4-formula-unit SrTiO3 perovskite supercell with 1 La substituted for Sr and 1 Al for Ti, lowest arrangement found, (001) film at 0% biaxial strain, space group P1, pseudocubic axes a ≤ b, single domain at 0 K and fixed strain / DFT-PBEsol (remark: the same calculation in r2SCAN+rVV10 missed its lab check; for one orientation of the dopants; the cell is polar, so this may be a frozen ferroelectric's response; omits the quantum motion that keeps real SrTiO3 non-polar) / out-of-plane differential permittivity averaged over fields from −1 to +1 MV/cm 65.4 / through-thickness polarization induced by a 1 MV/cm field (polarity with the weaker response) 5.63 μC/cm² / capacitive energy density at 1 MV/cm (E ⊥ film plane, stiffer bias direction) 2.77 J/cm³
rutile-type TiO2 with 1 In and 1 V substituted on the Ti sublattice per 8-formula-unit cell, lowest arrangement found, stress-free, space group P1, the ideal rutile cell's axes a ≤ b, single domain at 0 K and fixed strain / DFT-PBEsol (remark: the same calculation in r2SCAN+rVV10 missed its lab check; the cell is polar, so this may be a frozen ferroelectric's response; undoped rutile TiO2 comes out much too soft) / large-signal permittivity along c over ±1 MV/cm 70.7 / electric polarisation induced by a 1 MV/cm field in the less polarisable sense of the c axis 6.14 μC/cm² / energy-storage density W at E = 1 MV/cm (E ∥ c, stiffer polarity) 3.03 J/cm³ / field-induced polarization at 1 MV/cm along c (softer field polarity) 6.21 μC/cm² / ESD at 1 MV/cm (along c, softer polarity) 3.07 J/cm³
TiO2:Mg,Ta (rutile, 2 Mg_Ti + 4 Ta_Ti in 12 f.u.), lowest arrangement found, stress-free, space group Cmmm, the ideal rutile cell's axes a ≤ b, single domain at 0 K and fixed strain / r²SCAN+rVV10 with PBEsol's Born charges and ε∞ (remark: this method missed its lab check; undoped rutile TiO2 comes out much too soft) / effective dielectric constant along the b axis over a ±1 MV/cm field range 108 / ΔPb from 0 to 1 MV/cm (E ∥ b) 9.48 μC/cm² / energy stored per unit volume in a 1 MV/cm field parallel to b 4.38 J/cm³
rutile TiO2, (001) film at -2% biaxial strain, space group P42/mnm, the ideal rutile cell's axes a ≤ b, single domain at 0 K and fixed strain / DFT (LDA) (remark: the same calculation in r2SCAN+rVV10 missed its lab check; undoped rutile TiO2 comes out much too soft) / out-of-plane differential permittivity averaged over fields from −1 to +1 MV/cm 204 / P(1 MV/cm) − P(0) along the film normal 17.95 μC/cm² / electrostatic energy density stored at 1 MV/cm along the film normal 8.61 J/cm³
Al-doped rutile TiO2 with 2 Al replacing Ti and 1 O vacancy per 8 formula units, lowest arrangement found, (110) film strained 50% of the way to the lattice of MoO2, space group Cm, the ideal rutile cell's axes a ≤ b, single domain at 0 K and fixed strain / r²SCAN+rVV10 with PBEsol's Born charges and ε∞ (remark: this method missed its lab check; the cell is polar, so this may be a frozen ferroelectric's response; undoped rutile TiO2 comes out much too soft) / out-of-plane differential permittivity averaged over fields from −1 to +1 MV/cm 42.2 / through-thickness polarization induced by a 1 MV/cm field (polarity with the weaker response) 2.96 μC/cm² / capacitive energy density at 1 MV/cm (E ⊥ film plane, stiffer bias direction) 1.42 J/cm³
rutile-type TiO2 with 3 Ge substituted for Ti per 8 formula units, one quasi-random cell, stress-free, space group C2/m, the ideal rutile cell's axes a ≤ b, single domain at 0 K and fixed strain / DFT (LDA) (remark: the same calculation in r2SCAN+rVV10 missed its lab check; undoped rutile TiO2 comes out much too soft) / effective dielectric constant along the b axis over a ±1 MV/cm field range 53.4 / ΔPb from 0 to 1 MV/cm (E ∥ b) 4.64 μC/cm² / energy stored per unit volume in a 1 MV/cm field parallel to b 2.31 J/cm³
Ruddlesden-Popper-type Ca2SnO4, stress-free, space group Pbca, the ideal Ruddlesden-Popper cell's axes a ≤ b, single domain at 0 K and fixed strain / DFT-PBEsol (remark: not checked against measurements) / effective dielectric constant along the b axis over a ±1 MV/cm field range 14.0 / ΔPb from 0 to 1 MV/cm (E ∥ b) 1.15 μC/cm² / energy stored per unit volume in a 1 MV/cm field parallel to b 0.58 J/cm³
rocksalt MgO with 2 Mg replaced by Be in a supercell of 16 formula units, one quasi-random cell, (111) film at +1% biaxial strain, space group P1, pseudocubic axes a ≤ b ≤ c, single domain at 0 K and fixed strain / r²SCAN+rVV10 with PBEsol's Born charges and ε∞ (remark: not checked against measurements; r2SCAN+rVV10 misses the rise in permittivity seen in real (Be,Mg)O films) / out-of-plane differential permittivity averaged over fields from −1 to +1 MV/cm 9.77 / P(1 MV/cm) − P(0) along the film normal 0.78 μC/cm² / electrostatic energy density stored at 1 MV/cm along the film normal 0.39 J/cm³
TiO2 in the rutile structure with Sc on 2 of the Ti sites and Li on 2 of the interstitial sites in 8 formula units, lowest arrangement found, stress-free, space group C2, the ideal rutile cell's axes a ≤ b, single domain at 0 K and fixed strain / r²SCAN+rVV10 with PBEsol's Born charges and ε∞ (remark: this method missed its lab check; the cell is polar, so this may be a frozen ferroelectric's response; undoped rutile TiO2 comes out much too soft) / large-signal permittivity along c over ±1 MV/cm 74.0 / electric polarisation induced by a 1 MV/cm field in the less polarisable sense of the c axis 5.70 μC/cm² / energy-storage density W at E = 1 MV/cm (E ∥ c, stiffer polarity) 2.79 J/cm³ / field-induced polarization at 1 MV/cm along c (softer field polarity) 7.23 μC/cm² / ESD at 1 MV/cm (along c, softer polarity) 3.79 J/cm³
perovskite (CaTiO3)_8 cell with 1 H inserted interstitially and Ga occupying 1 of the Ti positions, lowest arrangement found, stress-free, space group P1, pseudocubic axes a ≤ b ≤ c, single domain at 0 K and fixed strain / DFT-PBEsol (remark: the same calculation in r2SCAN+rVV10 missed its lab check; the cell is polar, so this may be a frozen ferroelectric's response; r2SCAN+rVV10 overestimates undoped CaTiO3's permittivity) / large-signal permittivity along c over ±1 MV/cm 168 / electric polarisation induced by a 1 MV/cm field in the less polarisable sense of the c axis 9.67 μC/cm² / energy-storage density W at E = 1 MV/cm (E ∥ c, stiffer polarity) 3.84 J/cm³ / field-induced polarization at 1 MV/cm along c (softer field polarity) 19.89 μC/cm² / ESD at 1 MV/cm (along c, softer polarity) 7.31 J/cm³
perovskite SrTiO3 with 1 Bi for Sr and 1 Na for Sr in 4 formula units, lowest arrangement found, stress-free, space group Pm, pseudocubic axes a ≤ b ≤ c, single domain at 0 K and fixed strain / DFT (LDA) (remark: the same calculation in r2SCAN+rVV10 missed its lab check; the cell is polar, so this may be a frozen ferroelectric's response; omits the quantum motion that keeps real SrTiO3 non-polar) / effective dielectric constant along the b axis over a ±1 MV/cm field range 125 / ΔPb from 0 to 1 MV/cm (E ∥ b) 10.99 μC/cm² / energy stored per unit volume in a 1 MV/cm field parallel to b 5.49 J/cm³
perovskite-type PbSnO3, stress-free, space group R3c, pseudocubic axes a ≤ b ≤ c, single domain at 0 K and fixed strain / r²SCAN+rVV10 with PBEsol's Born charges and ε∞ (remark: not checked against measurements; the cell is polar, so this may be a frozen ferroelectric's response) / large-signal permittivity along c over ±1 MV/cm 74.9 / electric polarisation induced by a 1 MV/cm field in the less polarisable sense of the c axis 5.04 μC/cm² / energy-storage density W at E = 1 MV/cm (E ∥ c, stiffer polarity) 2.42 J/cm³ / field-induced polarization at 1 MV/cm along c (softer field polarity) 8.06 μC/cm² / ESD at 1 MV/cm (along c, softer polarity) 4.59 J/cm³